Simulation summary

r2SCAN molecular dynamics run on AlN(10-10) with a single OH on each outermost Al and a single H on each outermost N, recoil ejection of Al from the surface, PKA: Al with 4 Al–N bonds to the surface, depth from topmost atom: 3.09 Å, E_PKA = 24.74 eV, direction: outward normal, cell: 0.93 nm², temperature: 0 K, one trajectory finished: E_kin,⊥ of the Al atom at 4.11 fs = 22.59 eV, E_kin,⊥ of the Al atom at 8.5 fs = 19.47 eV, E_kin,⊥ of the Al atom at 12.38 fs = 17.38 eV, E_kin,⊥ of the Al atom at 17.34 fs = 14.65 eV, E_kin,⊥ of the Al atom at 22.76 fs = 11.90 eV, E_kin,⊥ of the Al atom at 27.68 fs = 9.91 eV